| Compound | Space group | Case | Theory | Remark | Result |
|---|---|---|---|---|---|
| Cu | Fm$\bar{3}$m, cubic | periodically ordered alloy containing 1 W_Cu per 16 Cu lattice sites, neutral Cu15W cell of symmetry Im-3m, in tension along [110], other stresses relaxed | RPBE | not checked against measurements; earlier instabilities weren't tested | theoretical tensile strength, taken at the first true-stress peak 4.04 GPa; critical engineering strain ε$_{c}$ at peak tensile stress 7.5 %; ideal tensile strength change (σ$_{alloy}$ − σ$_{host}$)/σ$_{host}$ -8.9 % |
| Ru | P6$_{3}$/mmc, hexagonal | periodically ordered alloy containing 1 Re_Ru per 16 Ru lattice sites, neutral Ru15Re cell of symmetry P-6m2, in tension along [0001], other stresses relaxed | DFT-PBEsol | not checked against measurements; earlier instabilities weren't tested; the pure host has one before its peak | theoretical tensile strength, taken at the first true-stress peak 48.3 GPa; critical engineering strain ε$_{c}$ at peak tensile stress 11.2 % |